HSE06 + SOC gives n-type conduction in BaGa₂(P₂O₇)₂ in P-1, No. 2 a 600 K Seebeck coefficient when doped to 1e+18 carriers per cubic centimeter of -499 uV/K, a 600 K Seebeck coefficient when doped to 1e+19 carriers per cubic centimeter of -303 uV/K and a 600 K Seebeck coefficient when doped to 1e+20 carriers per cubic centimeter of -128 uV/K.
HSE06 + SOC predicts that holes in coulsellite (Na₃CaMg₃AlF₁₄) (remark: The holes are so heavy that they may hop rather than move in bands, which the calculation assumes) has a 600 K Seebeck coefficient when doped to 1e+18 carriers per cubic centimeter of 872 uV/K, a 600 K Seebeck coefficient when doped to 1e+19 carriers per cubic centimeter of 674 uV/K, a 600 K Seebeck coefficient when doped to 1e+20 carriers per cubic centimeter of 476 uV/K and a 600 K Seebeck coefficient when doped to 1e+21 carriers per cubic centimeter of 279 uV/K.
HSE06 + SOC gives electrons in BaAgScS3 in P21/m a 600 K Seebeck coefficient when doped to 1e+18 carriers per cubic centimeter of -538 uV/K, a 600 K Seebeck coefficient when doped to 1e+19 carriers per cubic centimeter of -341 uV/K, a 600 K Seebeck coefficient when doped to 1e+20 carriers per cubic centimeter of -157 uV/K and a 600 K Seebeck coefficient when doped to 1e+21 carriers per cubic centimeter of -39 uV/K.
HSE06 + SOC predicts that holes in CaPb₃ in Pm-3m, No. 221 has a 600 K Seebeck coefficient when doped to 1e+18 carriers per cubic centimeter of -28 uV/K, a 600 K Seebeck coefficient when doped to 1e+19 carriers per cubic centimeter of -28 uV/K, a 600 K Seebeck coefficient when doped to 1e+20 carriers per cubic centimeter of -25 uV/K and a 600 K Seebeck coefficient when doped to 1e+21 carriers per cubic centimeter of 9 uV/K.
r2SCAN + SOC predicts that n-type conduction in MgZnSe₂ in Pmn2₁, No. 31 has a 600 K Seebeck coefficient when doped to 1e+18 carriers per cubic centimeter of -365 uV/K, a 600 K Seebeck coefficient when doped to 1e+19 carriers per cubic centimeter of -180 uV/K and a 600 K Seebeck coefficient when doped to 1e+20 carriers per cubic centimeter of -56 uV/K.
HSE06 + SOC predicts that electrons in Ba3PtAl10O20 in C2/m (remark: The electrons are so heavy that they may hop rather than move in bands, which the calculation assumes) has a 600 K Seebeck coefficient when doped to 1e+18 carriers per cubic centimeter of -762 uV/K, a 600 K Seebeck coefficient when doped to 1e+19 carriers per cubic centimeter of -563 uV/K, a 600 K Seebeck coefficient when doped to 1e+20 carriers per cubic centimeter of -364 uV/K and a 600 K Seebeck coefficient when doped to 1e+21 carriers per cubic centimeter of -160 uV/K.
r2SCAN + SOC gives holes in cubic perovskite CsSrF₃ a 600 K Seebeck coefficient when doped to 1e+18 carriers per cubic centimeter of 898 uV/K, a 600 K Seebeck coefficient when doped to 1e+19 carriers per cubic centimeter of 700 uV/K, a 600 K Seebeck coefficient when doped to 1e+20 carriers per cubic centimeter of 501 uV/K and a 600 K Seebeck coefficient when doped to 1e+21 carriers per cubic centimeter of 303 uV/K.
r2SCAN + SOC predicts that n-type conduction in Lu₃TaO₇ in P-1, No. 2 has a 600 K Seebeck coefficient when doped to 1e+18 carriers per cubic centimeter of -720 uV/K, a 600 K Seebeck coefficient when doped to 1e+19 carriers per cubic centimeter of -522 uV/K, a 600 K Seebeck coefficient when doped to 1e+20 carriers per cubic centimeter of -324 uV/K and a 600 K Seebeck coefficient when doped to 1e+21 carriers per cubic centimeter of -133 uV/K.
r2SCAN + SOC predicts that holes in La₂AgCuO₂S₂ in P-4m2, No. 115 has a 600 K Seebeck coefficient when doped to 1e+18 carriers per cubic centimeter of 683 uV/K, a 600 K Seebeck coefficient when doped to 1e+19 carriers per cubic centimeter of 485 uV/K, a 600 K Seebeck coefficient when doped to 1e+20 carriers per cubic centimeter of 290 uV/K and a 600 K Seebeck coefficient when doped to 1e+21 carriers per cubic centimeter of 117 uV/K.
HSE06 + SOC predicts that holes in SrCd₂As₂ in P-3m1, No. 164 has a 600 K Seebeck coefficient when doped to 1e+18 carriers per cubic centimeter of 512 uV/K, a 600 K Seebeck coefficient when doped to 1e+19 carriers per cubic centimeter of 321 uV/K, a 600 K Seebeck coefficient when doped to 1e+20 carriers per cubic centimeter of 158 uV/K and a 600 K Seebeck coefficient when doped to 1e+21 carriers per cubic centimeter of 63 uV/K.
HSE06 + SOC gives holes in CaPtGe₂ in Immm, No. 71 a 600 K Seebeck coefficient when doped to 1e+18 carriers per cubic centimeter of -6 uV/K, a 600 K Seebeck coefficient when doped to 1e+19 carriers per cubic centimeter of -6 uV/K, a 600 K Seebeck coefficient when doped to 1e+20 carriers per cubic centimeter of -7 uV/K and a 600 K Seebeck coefficient when doped to 1e+21 carriers per cubic centimeter of -11 uV/K.
HSE06 + SOC gives holes in Ba₄PtTi₂O₁₀ in Cmce, No. 64 (remark: The holes are so heavy that they may hop rather than move in bands, which the calculation assumes) a 600 K Seebeck coefficient when doped to 1e+18 carriers per cubic centimeter of 753 uV/K, a 600 K Seebeck coefficient when doped to 1e+19 carriers per cubic centimeter of 555 uV/K, a 600 K Seebeck coefficient when doped to 1e+20 carriers per cubic centimeter of 356 uV/K and a 600 K Seebeck coefficient when doped to 1e+21 carriers per cubic centimeter of 151 uV/K.